Computed values

Q: What does PBEsol give for ZrRuNb2N4 (P-6m2) (in the ZrTaNb2N4 lattice)?
A: The computed band gap is 0.00 eV.